When an O vacancy in amorphous Ga-Zn oxide (Ga:Zn = 1:2) is calculated with HISS (remark: a learned potential made the glass; not checked against measurements), the standard deviation among samples of the long-range migration barrier measured from the deepest site, charge +2 is 0.33 eV.